First-principles data

Crystal & System & Theory & Remark & Result \\
\hline
Al(C2H5)2(Cp)(ads) → Al(C2H5)(Cp)(ads) + C2H5(ads) on RhAl(110) with Al/Rh termination & - & harmonic transition-state theory on RPBE//rev-vdW-DF2 & an adsorbate's ring lies on the surface, and has nearly left its metal & log10 of the forward rate constant in s⁻¹ (200 °C) 10.8; log10 of the forward rate constant in s⁻¹ (300 °C) 11.2; log10 of the forward rate constant in s⁻¹ (400 °C) 11.4; log10 of the backward rate constant in s⁻¹ (300 °C, per site at unit coverages) 6.7 \\
4H-carborundum & P-P pair (P_C–P_Si), 4H polytype, charge +1, spin 1/2, on the hexagonal site of C and the quasi-cubic site of Si, about Cs symmetry, nucleus: C with 4 Si at 1.88 to 1.89 Å, 4.49 Å from the atom with the most spin, mean of 2 alike & DD-PBE0 on HSE06 geometries & this charge is never the stable one & isotropic ¹³C hyperfine coupling a 18.6 MHz; axial ¹³C hyperfine coupling b (A∥ = a + 2b) 0.71 MHz; net spin on the atom (in its Voronoi cell) 0.009 electrons \\